{"formula": "bixbyite diindium trioxide", "case": "Cu_In, charge 0, spin 1, on the In site with 6 O at a mean 2.18 Å, about S6 symmetry, nucleus: In with 6 O at 2.13 to 2.24 Å, 3.81 Å from the atom with the most spin, mean of 6 alike", "xc": "HSE06 hybrid DFT", "remark": "the sign means little, as η is near 1", "quadrupolar coupling constant CQ of ¹¹⁵In [MHz]": 115, "ηQ": 0.98}
{"formula": "indium gallium zinc oxide", "sg": "P2/m, no. 10", "case": "Oᵢ-Hf_In, Ga and Zn ordered in rows, charge 0, spin 1/2, on the In site with 6 O at a mean 2.19 Å, about Cs symmetry, nucleus: In with 6 O at 2.08 to 2.31 Å, 2.08 Å from the atom with the most spin, mean of 2 alike", "xc": "DD-PBE0 on HSE06 geometries", "remark": "this charge is never the stable one", "quadrupolar coupling constant CQ of ¹¹⁵In [MHz]": 242, "integrated spin magnetization in the atom's Voronoi volume [electrons]": -0.004}